Computed values

Pt₃AuO₆ (space group Cmmm, no. 65) | r2SCAN | mean spins with what they induce (Au) 0.90 μB
Sr2OsO5 (space group Pnma) | r2SCAN (remark: With all its spins parallel, the crystal lies 57 meV per spin above this order in r2SCAN, which is far more than in the model. So its spins don't follow the model, and none of these values can be relied on) | mean spins with what they induce (Os) 1.71 μB
Y₂FeIn (space group P4/mmm, no. 123) | r2SCAN | mean spins with what they induce (Fe) 1.89 μB
Ba₂MnNbO₆ (space group I4/mmm, no. 139) | r2SCAN+U (remark: Some of its fitted couplings may be false, so none of these values can be relied on) | mean spins with what they induce (Mn) 4 μB
TlMn₃I₈ (space group R-3m, no. 166) | r2SCAN | mean spins with what they induce (Mn) 4.87 μB
Sr₂FeO₃Cl (space group P4/nmm, no. 129) | r2SCAN | mean spins with what they induce (Fe) 4.72 μB
Al2TiCl8 (space group C2/c) | r2SCAN+U+rVV10 | mean spins with what they induce (Ti) 2 μB
Sr(VO)₂(PO₄)₂ (space group Fdd2, no. 43) | r2SCAN+U | mean spins with what they induce (V) 1 μB
Dy₂Tc₂O₇ (space group Fd-3m, no. 227) | r2SCAN | mean spins with what they induce (Tc) 2.83 μB
Y₃AlVS₇ (space group P6₃, no. 173) | r2SCAN | mean spins with what they induce (V) 2.82 μB
orthorhombic Pr₂NiO₄ (space group Cmce, no. 64) | r2SCAN | mean spins with what they induce (Ni) 1.82 μB
KNa₂CrH₆ (space group P2₁/c, no. 14) | r2SCAN | mean spins with what they induce (Cr) 3 μB